r2SCAN+rVV10 run on lone Ru adatom on Ru(0001) precovered with 0.25 ML of S (remark: functionals disagree on its spin; the added element's arrangement is assumed) finished: transition-state height above the clean surface's topmost atom, for the lowest-barrier hop = 0.29 Å, Bader charge at the saddle point of the lowest-barrier hop = 0.21 e, absolute Hirshfeld spin moment of the adatom at the saddle point of the easiest hop = 1.69 Bohr magnetons